1. bare GaP(110), etch step *Ga + *PH2 + HF(g) → *Ga-F + PH3(g) (HF turning PH2 into PH3; once the site has reacted with 2 HF), 1.25 nm² cell: HSE06-D3(BJ)//r2SCAN+rVV10 (remark: not checked against measurements; a better way to the gas may need less; includes a rearrangement after desorption) desorption energy of the gaseous product 1.23 eV
2. α-cristobalite SiO2(101) surface with 4.9 single silanol groups/nm², reaction O-GaMe2* + AcOH → O-GaMe(OAc)* + CH4 (co-reactant's ligand exchange; following O-H* + GaMe3 → O-GaMe2* + CH4; the grafted Ga is bonded to one O and one OH of the surface), 1.63 nm² supercell: HSE06-D3(BJ)//r2SCAN+rVV10 with a ωB97M-V cluster correction (remark: not checked against measurements; includes a rearrangement after desorption) desorption energy of the gaseous product -0.19 eV
3. (110) surface of germanium with every outermost atom terminated by a single hydrogen atom, etch step (*Ge)(*GeH)2Ge• + Br2(g) → (*Ge)(*GeH)2GeBr + Br(g) (the dangling bond taking Br from Br2), 1.36 nm² surface cell: RPBE//r2SCAN+rVV10 (remark: not checked against measurements) desorption energy of the gaseous product 0.46 eV
4. mono-I-terminated Si(100)-(2×1) (one I bonded to each dimer atom), etch step (*Si)2(*SiI)SiI → the surface without it + SiI2(g) (SiI2 leaving, with its neighbour's I), 1.18 nm² surface cell: HSE06-D3(BJ)//r2SCAN+rVV10 (remark: r2SCAN+rVV10 missed its lab check on desorption; a ligand bridges two atoms, which the equation doesn't show; for the first to leave a perfect terrace; includes the strain of a crowded layer; the product is barely a minimum) desorption energy of the gaseous product 1.11 eV